## ordered Hg0.2Cd0.8O [C2/m], holes
r2SCAN + SOC results
remark: The undoped crystal's own electrons and holes change the coefficient by 10 μV/K or more up to 10²¹ per cm³ at 300 K, up to 10²¹ at 600 K and up to 10²¹ at 900 K, and the second set's often at heavier doping and lower temperature too. Those values hang on the overlap, and on giving electrons and holes the same relaxation time. r2SCAN can close a real gap
thermopower at 300 K for a doping level of 1e+18 cm⁻³: 37 μV/K
thermopower at 300 K for a doping level of 1e+19 cm⁻³: 40 μV/K
thermopower at 300 K for a doping level of 1e+20 cm⁻³: 63 μV/K
thermopower at 300 K for a doping level of 1e+21 cm⁻³: 110 μV/K

## La3YZr4O14 [R-3m], conduction-band electrons
r2SCAN + SOC results
thermopower at 300 K for a doping level of 1e+18 cm⁻³: -484 μV/K
thermopower at 300 K for a doping level of 1e+19 cm⁻³: -289 μV/K
thermopower at 300 K for a doping level of 1e+20 cm⁻³: -118 μV/K
thermopower at 300 K for a doping level of 1e+21 cm⁻³: -26 μV/K

## Te2SO7 [Pmn21], holes
HSE06 + SOC results
thermopower at 300 K for a doping level of 1e+18 cm⁻³: 613 μV/K
thermopower at 300 K for a doping level of 1e+19 cm⁻³: 415 μV/K
thermopower at 300 K for a doping level of 1e+20 cm⁻³: 223 μV/K
thermopower at 300 K for a doping level of 1e+21 cm⁻³: 64 μV/K

## Ca(PF6)F [P-1], electrons
r2SCAN + SOC results
thermopower at 300 K for a doping level of 1e+18 cm⁻³: -440 μV/K
thermopower at 300 K for a doping level of 1e+19 cm⁻³: -247 μV/K
thermopower at 300 K for a doping level of 1e+20 cm⁻³: -89 μV/K
thermopower at 300 K for a doping level of 1e+21 cm⁻³: -22 μV/K

## Rb3MgH5 [I4/mcm], electrons
HSE06 + SOC results
thermopower at 300 K for a doping level of 1e+18 cm⁻³: -573 μV/K
thermopower at 300 K for a doping level of 1e+19 cm⁻³: -376 μV/K
thermopower at 300 K for a doping level of 1e+20 cm⁻³: -190 μV/K
thermopower at 300 K for a doping level of 1e+21 cm⁻³: -58 μV/K

## CuCo4GaS8 [F-43m], holes
r2SCAN + SOC results
remark: The undoped crystal's own electrons and holes change the coefficient by 10 μV/K or more up to 10¹⁸ per cm³ at 600 K and up to 10²⁰ at 900 K, and the second set's often at heavier doping and lower temperature too. Those values, of which some even have their sign reversed, hang on the gap, and on giving electrons and holes the same relaxation time. r2SCAN usually makes a gap too narrow. HSE06 gives these bands a gap of 1.56 eV
thermopower at 300 K for a doping level of 1e+18 cm⁻³: 812 μV/K
thermopower at 300 K for a doping level of 1e+19 cm⁻³: 614 μV/K
thermopower at 300 K for a doping level of 1e+20 cm⁻³: 416 μV/K
thermopower at 300 K for a doping level of 1e+21 cm⁻³: 218 μV/K

## Rb2Sr(SeO4)2 [R-3m], holes
HSE06 + SOC results
remark: The holes are so heavy that they may hop rather than move in bands, which the calculation assumes
thermopower at 300 K for a doping level of 1e+18 cm⁻³: 810 μV/K
thermopower at 300 K for a doping level of 1e+19 cm⁻³: 612 μV/K
thermopower at 300 K for a doping level of 1e+20 cm⁻³: 415 μV/K
thermopower at 300 K for a doping level of 1e+21 cm⁻³: 226 μV/K

## KSn2Cl5 [I4/mcm], holes
HSE06 + SOC results
thermopower at 300 K for a doping level of 1e+18 cm⁻³: 654 μV/K
thermopower at 300 K for a doping level of 1e+19 cm⁻³: 456 μV/K
thermopower at 300 K for a doping level of 1e+20 cm⁻³: 260 μV/K
thermopower at 300 K for a doping level of 1e+21 cm⁻³: 79 μV/K

## corundum-type In2O3, conduction-band electrons
r2SCAN + SOC results
thermopower at 300 K for a doping level of 1e+18 cm⁻³: -283 μV/K
thermopower at 300 K for a doping level of 1e+19 cm⁻³: -113 μV/K
thermopower at 300 K for a doping level of 1e+20 cm⁻³: -29 μV/K

## NaSr3BiO6 [R-3c], conduction-band electrons
r2SCAN + SOC results
thermopower at 300 K for a doping level of 1e+18 cm⁻³: -402 μV/K
thermopower at 300 K for a doping level of 1e+19 cm⁻³: -212 μV/K
thermopower at 300 K for a doping level of 1e+20 cm⁻³: -69 μV/K

## AuAsO3 [C2/m], holes
HSE06 + SOC results
thermopower at 300 K for a doping level of 1e+18 cm⁻³: 478 μV/K
thermopower at 300 K for a doping level of 1e+19 cm⁻³: 288 μV/K
thermopower at 300 K for a doping level of 1e+20 cm⁻³: 114 μV/K
thermopower at 300 K for a doping level of 1e+21 cm⁻³: 29 μV/K

## RbH5P2O8 [C2/c], holes
HSE06 + SOC results
remark: The holes are so heavy that they may hop rather than move in bands, which the calculation assumes
thermopower at 300 K for a doping level of 1e+18 cm⁻³: 814 μV/K
thermopower at 300 K for a doping level of 1e+19 cm⁻³: 615 μV/K
thermopower at 300 K for a doping level of 1e+20 cm⁻³: 416 μV/K
thermopower at 300 K for a doping level of 1e+21 cm⁻³: 215 μV/K

## Sr2Bi2O5 [P21/m], conduction-band electrons
r2SCAN + SOC results
thermopower at 300 K for a doping level of 1e+18 cm⁻³: -594 μV/K
thermopower at 300 K for a doping level of 1e+19 cm⁻³: -397 μV/K
thermopower at 300 K for a doping level of 1e+20 cm⁻³: -210 μV/K
thermopower at 300 K for a doping level of 1e+21 cm⁻³: -56 μV/K

## CdZn4Te4Se [Imm2], electrons
HSE06 + SOC results
thermopower at 300 K for a doping level of 1e+18 cm⁻³: -225 μV/K
thermopower at 300 K for a doping level of 1e+19 cm⁻³: -77 μV/K
thermopower at 300 K for a doping level of 1e+20 cm⁻³: -23 μV/K

## Cd2ZnTe2Se [Cmc21], electrons
r2SCAN + SOC results
thermopower at 300 K for a doping level of 1e+18 cm⁻³: -209 μV/K
thermopower at 300 K for a doping level of 1e+19 cm⁻³: -69 μV/K

## ScGaF6 [Fm-3m], holes
HSE06 + SOC results
thermopower at 300 K for a doping level of 1e+18 cm⁻³: 813 μV/K
thermopower at 300 K for a doping level of 1e+19 cm⁻³: 615 μV/K
thermopower at 300 K for a doping level of 1e+20 cm⁻³: 416 μV/K
thermopower at 300 K for a doping level of 1e+21 cm⁻³: 219 μV/K